{"compound": "CoPdSi", "space_group": "P4/nmm", "system": "neutral Pd vacancy, 24-atom cell", "method": "DFT (PBEsol)", "density of states N(E) averaged over approximately E_F ± 0.4 eV [states/eV per atom]": 0.907}
{"compound": "hexagonal NbMoCo4", "space_group": "P-6m2", "method": "DFT (PBEsol)", "remark": "doubtful: the cells may be in different spin or electronic states, so their differences needn't come from the stated change", "density of states N(E) averaged over approximately E_F ± 0.4 eV [states/eV per atom]": 1.539}